Formula & Space group & Functional & Remark & Formation energy per atom [eV atom⁻¹] \\
\hline
orthorhombic Al$_{2}$InNP$_{2}$ & Imm2 & DFT (PBEsol) & - & -0.5 \\
K6O2Se & P-31m & vdW-DF2 & doubtful: it includes the strain energy of another functional's geometry & -1.3 \\
Si4Se3S & P1 & PET-OMAD-S (machine-learned potential) & doubtful: it includes the strain energy of another functional's geometry & -0.3 \\
rhombohedral RuTiScLaO$_{6}$ & R3 & DFT (PBEsol) & - & -2.8 \\
monoclinic Cd$_{4}$Mg$_{2}$S$_{2}$TeSe$_{3}$ & C2 & r2SCAN meta-GGA & - & -0.9 \\
trigonal Al$_{6}$Cu$_{3}$Rh & P3m1 & r²SCAN+D3(BJ) & doubtful: it includes the strain energy of another functional's geometry & -0.4 \\
rhombohedral Pd$_{8}$GdLa$_{3}$Cd$_{4}$ & R$\bar{3}$m & DFT (PBEsol) & - & -0.6 \\
In2Hf2O7 & C2/m & HSE06 hybrid DFT & doubtful: it includes the strain energy of another functional's geometry & -2.7 \\
Mg3Ge2 & P4/mbm & r2SCAN meta-GGA & - & -0.2 \\
tetragonal Mn$_{3}$MoTi$_{2}$ & P4/mmm & DFT (PBEsol) & - & -0.2 \\
Rb2Bi2O5 & P1 & DFT (PBEsol) & doubtful: a reported test of magnetic order or of stability may not show what is said of it & -1.3 \\
BiTaO4 & P-1 & optB88-vdW & doubtful: it includes the strain energy of another functional's geometry & -2.5 \\
trigonal Ca$_{2}$RaSb$_{2}$ & P$\bar{3}$m1 & r2SCAN meta-GGA & - & -1.3 \\
monoclinic NiCu$_{4}$Co$_{3}$ & Pm & SevenNet-l3i5 (machine-learned potential) & - & 0.1 \\
rhombohedral CoVSi & R$\bar{3}$m & HSE06 hybrid DFT & doubtful: it includes the strain energy of another functional's geometry & 0.0 \\
hexagonal Zn$_{2}$Cu$_{3}$Mg & P6$_{3}$/mmc & HSE06 hybrid DFT & doubtful: it includes the strain energy of another functional's geometry & -0.1 \\